DFT results

Calculations on MgAuPd2 in P4/mmm with DFT-HSE06 yield an elastic constant C13 of 122.5 GPa, an elastic constant C33 of 164.4 GPa, an elastic constant C44 of 79.85 GPa, a Poisson's ratio (Hill average) of 0.336, a longitudinal speed of sound in a polycrystal of 4.170 km/s and a transverse speed of sound in a polycrystal of 2.074 km/s.
Calculations on LuHBr2 in P63/mmc with rVV10 yield an elastic constant C13 of 9.91 GPa, an elastic constant C33 of 37.70 GPa, an elastic constant C44 of 7.58 GPa and a Poisson's ratio (Hill average) of 0.264.
With WC, we obtain for K3F2Cl in P-3m1 an elastic constant C13 of 19.56 GPa, an elastic constant C33 of 43.26 GPa, an elastic constant C44 of 20.45 GPa, a Poisson's ratio (Hill average) of 0.264, a longitudinal speed of sound in a polycrystal of 4.465 km/s and a transverse speed of sound in a polycrystal of 2.530 km/s.
Calculations on CoNiCd2 in P4/mmm with DFT-HSE06 yield an elastic constant C13 of 106.7 GPa, an elastic constant C33 of 158.6 GPa, an elastic constant C44 of 92.45 GPa, a Poisson's ratio (Hill average) of 0.296, a longitudinal speed of sound in a polycrystal of 4.574 km/s and a transverse speed of sound in a polycrystal of 2.464 km/s.
Calculations on NiRh2 in I4/mmm with DFT-PBEsol yield an elastic constant C13 of 213.7 GPa, an elastic constant C33 of 363.2 GPa, an elastic constant C44 of 183.5 GPa, a Drude plasma energy (mean over directions) of 7.594 eV, a Drude plasma energy (in the basal plane) of 7.557 eV and a Drude plasma energy (along c) of 7.667 eV.
With DFT-HSE06, we obtain for NbNi2Al in P4/mmm an elastic constant C13 of 150.4 GPa, an elastic constant C33 of 278.5 GPa, an elastic constant C44 of 127.7 GPa, a Poisson's ratio (Hill average) of 0.304, a longitudinal speed of sound in a polycrystal of 6.317 km/s and a transverse speed of sound in a polycrystal of 3.354 km/s.
With DFT-PBEsol, we obtain for CoCu8 in I4/mmm an elastic constant C13 of 152.3 GPa, an elastic constant C33 of 211.1 GPa, an elastic constant C44 of 101.1 GPa, a largest spin moment on one atom of 1.137 μB, a Poisson's ratio (Hill average) of 0.341 and a longitudinal speed of sound in a polycrystal of 5.215 km/s.
With DFT-PBEsol, we obtain for SrNiAu2 in R3m an elastic constant C13 of 36.44 GPa, an elastic constant C33 of 78.88 GPa, an elastic constant C44 of 14.07 GPa, a Poisson's ratio (Hill average) of 0.334, a longitudinal speed of sound in a polycrystal of 3.049 km/s and a transverse speed of sound in a polycrystal of 1.521 km/s.
Calculations on VPd2Au in P4/mmm with DFT-HSE06 yield an elastic constant C13 of 143.8 GPa, an elastic constant C33 of 221.0 GPa, an elastic constant C44 of 63.54 GPa, a Poisson's ratio (Hill average) of 0.382, a longitudinal speed of sound in a polycrystal of 4.324 km/s and a transverse speed of sound in a polycrystal of 1.887 km/s.
With rVV10, we obtain for TaV3S4Se4 in P3m1 an elastic constant C13 of 14.89 GPa, an elastic constant C33 of 46.94 GPa, an elastic constant C44 of 7.79 GPa, a largest spin moment on one atom of 0.926 μB and a Poisson's ratio (Hill average) of 0.291.
With DFT (LDA), we obtain for sodium bismuth tetrafluoride in P4/mmm an elastic constant C13 of 40.51 GPa, an elastic constant C33 of 108.5 GPa, an elastic constant C44 of 18.41 GPa, a Poisson's ratio (Hill average) of 0.322, a longitudinal speed of sound in a polycrystal of 4.260 km/s and a transverse speed of sound in a polycrystal of 2.183 km/s.
Calculations on BaMg2Pt in R3m with DFT-PBEsol yield an elastic constant C13 of 21.20 GPa, an elastic constant C33 of 48.24 GPa, an elastic constant C44 of 10.49 GPa, a Drude plasma energy (mean over directions) of 3.981 eV, a Drude plasma energy (in the basal plane) of 4.405 eV and a Drude plasma energy (along c) of 2.953 eV.